Simulation summary

crystal  case  theory  remark  result
gaseous Ru(allyl)I(CO)2  name: (allyl)dicarbonyliodoruthenium  ωB97M-V//ωB97X-D3(BJ)  -  spin multiplicity of the ground state 1
gaseous IrO2I2⁺  rearranged, cation of: diiododioxoiridium  ωB97M-V//ωB97X-D3(BJ)  -  spin multiplicity of the ground state 1
gaseous SeCl⁺  cation of: selenium monochloride  ωB97M-V//ωB97X-D3(BJ)  -  spin multiplicity of the ground state 3
gaseous Ru(C4H6)⁺  cation of: (butadiene)ruthenium  ωB97M-V//ωB97X-D3(BJ)  -  spin multiplicity of the ground state 2
gaseous TaI2⁻  anion of: tantalum diiodide  ωB97M-V//ωB97X-D3(BJ)  a ground state's spin is unsure  spin multiplicity of the ground state 3
gaseous Cu(MeCp)  -  ωB97M-V//PBE0-D3(BJ)  -  ground-state spin multiplicity 1
gaseous CoCl2(NCMe)⁻  in loosely held pieces, anion of: (acetonitrile)dichlorocobalt  ωB97M-V//ωB97X-D3(BJ)  -  spin multiplicity of the ground state 3
gaseous V(SH)4⁻  anion of: tetrakis(sulfanyl)vanadium  ωB97M-V//ωB97X-D3(BJ)  -  spin multiplicity of the ground state 3
gaseous CoCl2(C2H4)⁻  anion of: dichloro(ethylene)cobalt  ωB97M-V//ωB97X-D3(BJ)  -  spin multiplicity of the ground state 3
gaseous LuF  name: lutetium monofluoride  ωB97M-V//ωB97X-D3(BJ)  -  spin multiplicity of the ground state 1
gaseous Co(C2H4)  name: (ethylene)cobalt  ωB97M-V//ωB97X-D3(BJ)  a ground state's spin is unsure; spin-contaminated  spin multiplicity of the ground state 2
gaseous Ru(dmbd)(CO)⁻  anion of: carbonyl(2,3-dimethylbutadiene)ruthenium  ωB97M-V//ωB97X-D3(BJ)  -  spin multiplicity of the ground state 2
gaseous ReH4⁺  cation of: rhenium tetrahydride  ωB97M-V//ωB97X-D3(BJ)  -  spin multiplicity of the ground state 3
gaseous Mo(iPrCp)⁺  rearranged, cation of: (isopropylcyclopentadienyl)molybdenum  ωB97M-V//ωB97X-D3(BJ)  -  spin multiplicity of the ground state 3
gaseous FeCl(CO)4  name: tetracarbonylchloroiron  ωB97M-V//ωB97X-D3(BJ)  -  spin multiplicity of the ground state 2
gaseous SnMe(SiH3)  name: methyl(silyl)tin  ωB97M-V//ωB97X-D3(BJ)  -  spin multiplicity of the ground state 1
gaseous RhCp(CO)(PMe3)  -  ωB97M-V//PBE0-D3(BJ)  -  ground-state spin multiplicity 1
gaseous ReCp(vtms)(CO)2  vtms: vinyltrimethylsilane  ωB97M-V//PBE0-D3(BJ)  -  ground-state spin multiplicity 1
gaseous AlCl(SH)⁻  anion of: chloro(sulfanyl)aluminium  ωB97M-V//ωB97X-D3(BJ)  -  spin multiplicity of the ground state 1
gaseous CoCl2(NH2)⁻  anion of: amidodichlorocobalt  ωB97M-V//ωB97X-D3(BJ)  -  spin multiplicity of the ground state 4
gaseous IrMeF⁺  rearranged, cation of: fluoro(methyl)iridium  ωB97M-V//ωB97X-D3(BJ)  -  spin multiplicity of the ground state 1
gaseous TiI2  name: titanium diiodide  ωB97M-V//ωB97X-D3(BJ)  -  spin multiplicity of the ground state 3
gaseous Hf(NMe2)2(OiPr)⁻  anion of: bis(dimethylamido)(isopropoxo)hafnium  ωB97M-V//ωB97X-D3(BJ)  -  spin multiplicity of the ground state 1
gaseous Mo(C6H6)2⁺  cation of: bis(benzene)molybdenum  ωB97M-V//ωB97X-D3(BJ)  -  spin multiplicity of the ground state 2
gaseous SnMeI  name: iodo(methyl)tin  ωB97M-V//ωB97X-D3(BJ)  -  spin multiplicity of the ground state 1
gaseous HfI(NMe2)2⁻  anion of: bis(dimethylamido)iodohafnium  ωB97M-V//ωB97X-D3(BJ)  -  spin multiplicity of the ground state 1
gaseous PdCl  -  ωB97M-V//PBE0-D3(BJ)  -  ground-state spin multiplicity 2
gaseous Nb(NMe2)  name: (dimethylamido)niobium  ωB97M-V//ωB97X-D3(BJ)  -  spin multiplicity of the ground state 5
gaseous SnMeCl  name: chloro(methyl)tin  ωB97M-V//ωB97X-D3(BJ)  -  spin multiplicity of the ground state 1
gaseous TiS  name: titanium monosulfide  ωB97M-V//ωB97X-D3(BJ)  -  spin multiplicity of the ground state 3
gaseous ZrF2(NMe2)⁺  cation of: (dimethylamido)difluorozirconium  ωB97M-V//ωB97X-D3(BJ)  -  spin multiplicity of the ground state 1
gaseous V(O)H  name: hydridooxovanadium  ωB97M-V//ωB97X-D3(BJ)  -  spin multiplicity of the ground state 3